## orthorhombic WN in Pnma
DFT (LDA) results
computed energy band gap: 0.00 eV

## cubic Ag7Sn in Fm-3m, +0.5% equibiaxial strain in (111)
SevenNet-0 (machine-learned potential) results
remark: without LO-TO splitting
highest Γ-point phonon frequency: 148 cm^-1

## hexagonal LaCd3Al2 in P6/mmm
GAM results
mean atomic volume: 23.0 Å³/atom

## Sr3PbSe4 in P4/mmm, +0.5% biaxial strain in the (001) plane
DFT-PBEsol results
remark: doubtful
average high-frequency dielectric constant: 8.041
polarization-averaged long-wavelength refractive index: 2.836